compound & symmetry & case & functional & remark & result \\
\hline
hafnium zirconium oxide HfZrO4 & Pc & pair made of substitutional F on the O site and substitutional Al on the Hf site (FO–AlHf), polar orthorhombic phase, Hf and Zr in alternate (001) planes, charge +1, spin 1/2, on the O site with 2 Hf and 1 Zr at a mean 2.11 Å, about C1 symmetry, nucleus: O with 1 Al at 1.88 Å and 2 Zr at 2.05 to 2.22 Å, 2.65 Å from the atom with the most spin & r2SCAN on HSE06 geometries & a lower, rearranged state exists; the sign means little, as η is near 1 & ¹⁷O quadrupole coupling constant 1.99 MHz \\
quartz (SiO2) & P3_221 & pair made of F at an interstitial site and substitutional S on the O site (F_i–S_O), charge 0, spin 1/2, about C1 symmetry, nucleus: O with 2 Si at 1.60 to 1.61 Å, 2.65 Å from the atom with the most spin & r2SCAN on HSE06 geometries & - & ¹⁷O quadrupole coupling constant -5.23 MHz; atomic spin population (Voronoi partitioning) 0.071 electrons \\
monoclinic HfO2 & P21/c & W on Hf's site next to interstitial O, charge +1, spin 1/2, about C1 symmetry, nucleus: O with 3 Hf at 2.05 to 2.11 Å, 4.35 Å from the atom with the most spin & PBEsol on HSE06 geometries & this charge is never the stable one; the sign means little, as η is near 1 & ¹⁷O quadrupole coupling constant 0.50 MHz \\
InGaZnO4 & P2/m & N on O's site next to N on O's site, Ga and Zn ordered in rows, charge +1, spin 1/2, on the O site with 2 Ga and 2 Zn at a mean 1.99 Å and the O site with 2 Ga and 2 Zn at a mean 1.99 Å, about C2h symmetry, nucleus: O with 2 Ga at 1.87 to 1.93 Å and 2 Zn at 1.98 to 2.25 Å, 2.83 Å from the atom with the most spin, mean of 4 alike & r2SCAN on HSE06 geometries & - & ¹⁷O quadrupole coupling constant -4.10 MHz; atomic spin population (Voronoi partitioning) 0.008 electrons \\
hexagonal La2O3 & P-3m1 & F on O's site next to Ge on La's site, charge -1, spin 1/2, on the O site with 4 La at a mean 2.39 Å, about C1 symmetry, nucleus: O with 5 La at 2.39 to 2.85 Å, 3.44 Å from the atom with the most spin & r2SCAN on HSE06 geometries & this charge is never the stable one & ¹⁷O quadrupole coupling constant 1.35 MHz; atomic spin population (Voronoi partitioning) 0.024 electrons \\
rutile GeO2 & - & pair made of an O vacancy and substitutional As on the Ge site (VO–AsGe), charge 0, spin 1/2, about Cs symmetry, nucleus: O with 2 Ge at 1.84 to 1.85 Å and 1 As at 2.00 Å, 3.49 Å from the atom with the most spin, mean of 2 alike & r2SCAN on HSE06 geometries & this charge is never the stable one & ¹⁷O quadrupole coupling constant 7.50 MHz; atomic spin population (Voronoi partitioning) 0.018 electrons \\
beta-Ga2O3 & C2/m & Be on Ga's site next to In on Ga's site, charge +1, spin 1, on the Ga site with 4 O at a mean 1.84 Å and the Ga site with 6 O at a mean 2.00 Å, about C1 symmetry, nucleus: O with 1 Be at 1.73 Å and 2 Ga at 1.93 to 2.11 Å, 2.59 Å from the atom with the most spin & r2SCAN on HSE06 geometries & - & ¹⁷O quadrupole coupling constant -7.87 MHz; atomic spin population (Voronoi partitioning) 0.650 electrons \\
periclase (MgO) & - & substitutional Hg on the Mg site (HgMg), charge -1, spin 1/2, about Oh symmetry, nucleus: O with 6 Mg at 2.08 to 2.13 Å, 4.74 Å from the atom with the most spin, mean of 24 alike & r2SCAN on HSE06 geometries & - & ¹⁷O quadrupole coupling constant 0.50 MHz; atomic spin population (Voronoi partitioning) 0.002 electrons \\
corundum (Al2O3) & - & substitutional Pb on the Al site (PbAl), charge 0, spin 1/2, about C3 symmetry, nucleus: O with 4 Al at 1.81 to 2.01 Å, 4.21 Å from the atom with the most spin, mean of 3 alike & HSE06 & the sign means little, as η is near 1 & ¹⁷O quadrupole coupling constant -2.23 MHz; quadrupole asymmetry parameter 0.92 \\
HfSiO4 & I4_1/amd & pair made of H at an interstitial site and substitutional Y on the Hf site (H_i–Y_Hf), charge -1, spin 1/2, about C1 symmetry, nucleus: O with 1 Si at 1.65 Å and 2 Hf at 2.13 to 2.20 Å, 2.11 Å from the atom with the most spin & DD-PBE0 on HSE06 geometries & this charge is never the stable one; the sign means little, as η is near 1 & ¹⁷O quadrupole coupling constant 2.77 MHz \\
cubic Y2O3 & - & pair made of substitutional Si on the Y site and substitutional Al on the Y site (SiY–AlY), charge 0, spin 1/2, on the Y site with 6 O at a mean 2.28 Å and the Y site with 6 O at a mean 2.28 Å, about C1 symmetry, nucleus: O with 1 Si at 1.66 Å and 3 Y at 2.47 to 2.79 Å, 2.72 Å from the atom with the most spin & r2SCAN on HSE06 geometries & this charge is never the stable one & ¹⁷O quadrupole coupling constant -3.79 MHz; atomic spin population (Voronoi partitioning) 0.049 electrons \\
diamond (C) & - & pair made of an O substitutional and a Be substitutional (OC–BeC), charge -1, spin 1/2, about Cs symmetry, nucleus: O with 2 C at 1.45 Å and 1 Be at 1.62 Å, part of the defect, 2.07 Å from the atom with the most spin & DD-PBE0 on HSE06 geometries & the sign means little, as η is near 1 & ¹⁷O quadrupole coupling constant -11.0 MHz \\
rutile (TiO2) & - & pair made of H at an interstitial site and substitutional Al on the Ti site (H_i–Al_Ti), charge +1, spin 1/2, about C1 symmetry, nucleus: O with 3 Ti at 1.90 to 2.12 Å, 2.73 Å from the atom with the most spin & PBEsol on HSE06 geometries & the sign means little, as η is near 1 & ¹⁷O quadrupole coupling constant -1.14 MHz \\
monoclinic ZrO2 & P2_1/c & pair made of substitutional N on the O site and substitutional Al on the Zr site (NO–AlZr), charge -1, spin 1/2, on the O site with 3 Zr at a mean 2.09 Å, about C1 symmetry, nucleus: O with 3 Zr at 2.04 to 2.17 Å, 2.98 Å from the atom with the most spin & r2SCAN on HSE06 geometries & this charge is never the stable one & ¹⁷O quadrupole coupling constant -0.56 MHz; atomic spin population (Voronoi partitioning) 0.024 electrons \\
ZrSiO4 & I41/amd & P on Si's site next to P on Si's site, charge +1, spin 1/2, about Cs symmetry, nucleus: O with 1 Si at 1.61 Å and 2 Zr at 2.18 to 2.21 Å, 2.18 Å from the atom with the most spin & DD-PBE0 on HSE06 geometries & this charge is never the stable one; the sign means little, as η is near 1 & ¹⁷O quadrupole coupling constant 2.77 MHz \\
rutile SnO2 & P4_2/mnm & substitutional Tc on the Sn site (TcSn), charge +2, spin 1/2, about D2h symmetry, nucleus: O with 3 Sn at 2.04 to 2.07 Å, 5.67 Å from the atom with the most spin, mean of 4 alike & r2SCAN on HSE06 geometries & - & ¹⁷O quadrupole coupling constant 6.40 MHz; atomic spin population (Voronoi partitioning) 0.001 electrons \\